First-principles data

| formula | functional | remark | formation energy [eV/atom] |
|---|---|---|---|
| a-Ge36Si8Se56 | r2SCAN+D3 | a learned potential made the glass | -0.200 |
| amorphous 39.1La2O3–43.8SiO2–17.2Al2O3 (mol%) | r2SCAN | a learned potential made the glass | -3.391 |
| a-Ge24Si10Te66 | r2SCAN+D3 | a learned potential made the glass | 0.040 |
| amorphous Ge32As28Se24.8Te15.2 | r2SCAN+D3 | a learned potential made the glass | -0.007 |